First-principles data

We ran ωB97M-V/SMD//B3LYP-D4 on the aqueous Si(OH)F2-OSi(OH)3 + OH⁻ reaction (Si–O cleavage, SiO2 cluster model) (associative pathway, 3 additional explicit waters, etchant concentration 1 mol/L) (remark: this method missed its lab check) and found that its gas-phase electronic part of the Gibbs energy barrier at 25 °C is 57.9 kJ/mol, its continuum solvation part of the Gibbs energy barrier at 25 °C is 16.2 kJ/mol, its zero-point part of the Gibbs energy barrier at 25 °C is -10.2 kJ/mol, its thermal enthalpy part of the Gibbs energy barrier at 25 °C is 1.0 kJ/mol and its entropic (-TΔS) part of the Gibbs energy barrier at 25 °C is -5.0 kJ/mol.

When (cyclopentadienyl)tris(dimethylamido)hafnium adsorbed on a full inhibitor layer of isopropanol (bound by iPrOH + OH* → C3H7O* + H2O; 5.0 per nm²), less one molecule per cell, on non-crystalline HfO2 with 6.7 surface OH groups per square nanometer (cell footprint 1.19 nm²) is calculated with transition-state theory on ωB97M-V//r2SCAN+rVV10 (remark: not checked against measurements; one patch of a glass that a learned potential made; with estimated vibrations), the log10 of the rate constant of molecular desorption in s⁻¹ (150 °C) is 10.8 and the log10 of the rate constant of molecular desorption in s⁻¹ (250 °C) is 12.4.

When the vacancy-phosphorus pair (V_N–P_Si) in β-Si3N4 (P63/m, no. 176) (charge +1, spin 1/2, on the N site with 3 Si at a mean 1.74 Å, about C1 symmetry, nucleus: Si with 4 N at 1.72 to 1.75 Å, 2.91 Å from the atom with the most spin) is calculated with DD-PBE0 on HSE06 geometries (remark: this charge is never the stable one), the net spin on the atom (in its Voronoi cell) is 0.010 electrons.

When the reaction O-[C8H11O2Si]* + MoCl5 → O-MoCl4* + [C8H11O2Si]Cl at a full inhibitor layer of trimethoxy(phenyl)silane (bound by SiPh(OMe)3 + H* → SiC8H11O2* + CH4O; 2.1 per nm²), less one molecule per cell, on non-crystalline SiO2 with 4.1 surface OH groups per square nanometer (cell footprint 1.45 nm²) is calculated with r2SCAN+rVV10 (remark: one patch of a glass that a learned potential made; the reference layer relaxed to a lower form; the slab has a lower form), the reacting Si-Cl distance at the transition state is 2.26 Å, the reacting Mo-O distance at the transition state is 2.11 Å, the reacting Si-O distance at the transition state is 2.05 Å and the reacting Mo-Cl distance at the transition state is 2.49 Å.

When gaseous Al(acac)3 (name: tris(acetylacetonato)aluminium) is calculated with ωB97M-V//ωB97X-D3(BJ) (remark: not checked against measurements), the vertical ionization energy is 8.14 eV, the adiabatic ionization energy is 7.56 eV, the adiabatic electron affinity is 0.01 eV and the anion vertical detachment energy is 0.41 eV.

When the reaction Pt(MeCp)(CH3)3* + H* → Pt(MeCp)(CH3)2* + CH4* on Si-terminated PtSi(011) (axes b < a < c) is calculated with harmonic transition-state theory on rev-vdW-DF2 (remark: this method missed its lab check on barriers), the log10 of the forward rate constant in s⁻¹ (200 °C, per site at unit coverages) is 2.3, the log10 of the forward rate constant in s⁻¹ (300 °C, per site at unit coverages) is 4.2, the log10 of the forward rate constant in s⁻¹ (400 °C, per site at unit coverages) is 5.6 and the log10 of the backward rate constant in s⁻¹ (300 °C, per site at unit coverages) is -12.6.

When Au lattice sites left vacant at random in monoclinic Au-Al compound AuAl (P21/m, no. 11) (concentration 12% on the gold sublattice, 6.0 per 100 sites overall) is calculated with r2SCAN on PBEsol geometries (remark: the perfect host distorts too; a cell changed shape, which a film might not allow), the rough share of the projected density of states at the Fermi level (on Al) is 28 % and the rough share of the projected density of states at the Fermi level (on Au) is 72 %.

We ran RPBE ΔSCF on r2SCAN+rVV10 geometries on an O atom (bonded to C; one of 6 alike) of gaseous hexacarbonylchromium (Cr(CO)6) (isolated-molecule calculation) and found that its core-level O 1s binding energy (from the vacuum level, calibrated to one measured line) is 539.68 eV and its core-level O 1s binding-energy shift (relative to O bonded to 2 H in gaseous H2O) is -0.22 eV.

When the Σ67 (776)[1-10] symmetric tilt grain boundary in bcc Ta is calculated with DFT-r2SCAN (remark: not checked against measurements), the work of cleaving the perfect crystal on the boundary's planes is 5.90 J/m².

When interstitial Cu in 4H-SiC (P63mc) (in its lowest form at each charge) is calculated with DFT-HSE06 (remark: not checked against measurements), the change in formation energy at a hydrostatic volume change of -1.5% (charge +1, Fermi level at the valence band top) is 226 meV, the change in formation energy at a hydrostatic volume change of +1.5% (charge +1, Fermi level at the valence band top) is -216 meV, the change in formation energy at -2% biaxial strain in the (001) plane (charge +1, Fermi level at the valence band top) is 634 meV, the change in formation energy at +2% biaxial strain in the (001) plane (charge +1, Fermi level at the valence band top) is -426 meV, the change in formation energy at -1% strain under uniaxial stress along [100] (charge +1, Fermi level at the valence band top) is 174 meV and the change in formation energy at +1% strain under uniaxial stress along [100] (charge +1, Fermi level at the valence band top) is -69 meV.

We ran HSE06 on r2SCAN geometries on an O atom (bonded to 2 In, 1 Ga and 1 Zn; 3.12 Å from the defect) at interstitial H (charge +1; as a hydroxyl; nearest metals Zn at 2.5 Å, In at 2.6 Å, Ga at 2.6 Å, Zn at 2.6 Å and Zn at 2.8 Å) in low-density a-InGaZnO4 (ρ = 4.75 g/cm³) (remark: such values missed their lab check; a learned potential made the glass; includes a lasting rearrangement of the glass) and found that its quadrupole coupling C_Q of ¹⁷O is 3.11 MHz.

When Ta_3 on H-terminated Si(100)-(2×1), one H per dimer atom (lowest-energy motif found, surface reactions not excluded) is calculated with r2SCAN+rVV10 (remark: this method missed its lab check; it reacts with the surface, and a lower structure may well be missing), the binding energy per atom against isolated adatoms (positive if bound) is 1.53 eV, the energy per atom relative to the bulk metal is 1.86 eV and the binding energy per atom against free atoms (positive if bound) is 6.45 eV.

When tungsten replacing silicon in orthorhombic titanium silicide TiSi (Pnma, no. 62) is calculated with RPBE (remark: not checked against measurements), the formation energy relative to that of W's most stable site (extreme Ti-rich limit, where a native defect costs no energy) is 0.00 eV, the formation energy relative to that of W's most stable site (extreme Si-rich limit, where a native defect costs no energy) is 5.40 eV and the formation energy relative to that of W's most stable site (chemical potentials midway between their two extremes) is 2.20 eV.

We ran ωB97X-D3(BJ) on gaseous MoO2(CH3)I and found that its dipole moment is 2.53 D.

When an isolated Co adatom on Co(0001) with 0.25 ML of Au substituted into the surface layer is calculated with RPBE (remark: the added element's arrangement is assumed), the distance to the nearest Co atom (at its lowest site) is 2.31 Å, the height above the clean surface's outermost atom (at its lowest site) is 1.20 Å, the Bader charge (at its lowest site) is 0.18 e and the magnitude of its Hirshfeld spin moment (at its lowest site) is 2.16 μB.

When gaseous InH(NEtMe) (name: (ethylmethylamido)hydridoindium) is calculated with B2GP-PLYP-D3(BJ)//ωB97X-D3(BJ) (remark: not checked against measurements), the vertical ionization energy is 7.40 eV, the adiabatic ionization energy is 6.20 eV, the vertical electron affinity is 1.05 eV, the adiabatic electron affinity is 1.61 eV and the anion vertical detachment energy is 1.92 eV.

We ran RPBE//rev-vdW-DF2 on the reaction SiBr2N(CH3)2* → N(CH3)2* + SiBr2* on Si-terminated NbSi2(10-12) and found that its activation barrier from the adsorbed reactant is 0.44 eV.

We ran r2SCAN with semicore states on an O atom (bonded to 3 In at 2.07 to 2.15 Å) in In2O3 in the amorphous state (sample 4, generated by quenching, no defect introduced) (remark: such values missed their lab check; a learned potential made the glass) and found that its quadrupole coupling C_Q of ¹⁷O is 4.84 MHz.

We ran DD-PBE0 on interstitial H in amorphous In-Ga-Zn oxide (In:Ga:Zn = 2:2:1) (168-atom sample no. 1) (remark: a learned potential made the glass; the activation energy is too high, to judge by measurements) and found that its long-range migration barrier from the deepest site (charge +1) is 1.41 eV.

When SiH2N(C(CH3)(NCH(CH3)2))(CH(CH3)2)* → SiHN(C(CH3)(NCH(CH3)2))(CH(CH3)2)* + H* on the Ni-terminated δ-Ni2Si(100) surface (axes b < a < c) is calculated with optB88-vdW//rev-vdW-DF2 (remark: not checked against measurements), the reaction energy (each species adsorbed separately) is 0.17 eV.

We ran ωB97M-V//ωB97X-D3(BJ) on gaseous MoBr2(CO)⁺ (quartet, cation of: dibromo(carbonyl)molybdenum) (remark: the doublet is spin-contaminated, so the true gap may differ much) and found that its electronic energy of the doublet relative to the quartet is 0.34 eV.

When RhCl2(OH) → RhCl(OH) + Cl (gas phase) is calculated with r2SCAN-D4//ωB97X-D3(BJ) (remark: not checked against measurements; a ground state's spin is unsure), the bond dissociation energy at 0 K is 2.71 eV.

We ran r2SCAN+rVV10 on zinc- and silicon-codoped wurtzite Al0.75Sc0.25N, with 8.33% and 8.33% of cation sites occupied, respectively (σ = 0, Al28Sc12Si4Zn4N48 SQS (one configuration), homogeneous P reversal, wurtzite → h-BN-like → inverted wurtzite) (remark: this method missed its lab check; real films switch at far lower fields) and found that its intrinsic coercive field from the path's steepest slope (forward) is 19.3 MV/cm and its intrinsic coercive field from the path's steepest slope (backward) is 19.3 MV/cm.

We ran CCSD(T)//ωB97X-D3(BJ) on gaseous SnMeCl (name: chloro(methyl)tin) (remark: not checked against measurements) and found that its vertical ionization energy is 8.89 eV, its adiabatic ionization energy is 8.61 eV, its vertical electron affinity is 1.03 eV, its adiabatic electron affinity is 1.19 eV and its anion vertical detachment energy is 1.29 eV.